compound & theory & remark & result \\
\hline
isolated Mo adatom on Ta(110) with 25% Zr in the top layer & r²SCAN+rVV10 & the slab's magnetism may be an artefact; the added element's arrangement is assumed & shortest distance to an Ta atom at the transition state of the lowest-barrier hop 2.36 angstrom; adatom height at the transition state of the easiest hop, relative to the clean surface's outermost atom 1.64 angstrom; Bader charge at the saddle point of the lowest-barrier hop -0.49 e; unsigned Hirshfeld spin moment of the adatom in the transition state for the easiest hop 1.85 μ_B \\
isolated Al adatom on clean Ta-terminated θ-TaN(0001) & rev-vdW-DF2 & - & adatom–Ta bond length (shortest) at the most stable site 2.71 angstrom; Δz from the clean surface's topmost atom, at the most stable binding site 2.09 angstrom; Bader charge in the ground-state adsorption site 0.02 e; abs(μ_spin) on the adatom (Hirshfeld, lowest site) 0.00 μ_B \\